Calculated properties

compound; case; functional; remark; log10 uptake-rate ratio, Cu(111) over SiO2, at 250 °C (lower bound); upper limit of the log10 uptake-rate ratio Cu(111)/SiO2 at 250 °C
bare Cu(111) surface relative to amorphous SiO2 with 4.1 OH nm⁻²; "initial uptake of tetrakis(tert-butoxo)hafnium after the inhibitor (dimethylamino)trimethylsilane (100 Pa; a full layer wherever it stays), 10 Pa precursor partial pressure"; transition-state theory on optB88-vdW//r²SCAN+rVV10 (no better than guessing on published processes); "r2SCAN+rVV10 missed its lab check on sticking probabilities; first steps on ideal surfaces, not a film's selectivity; one patch of a glass that a learned potential made; the limits are for a further step that takes 1 s or no time; the slab has a lower form; this approach missed its lab check on selectivity; uptake on SiO2 is rough"; 19.1; 22.1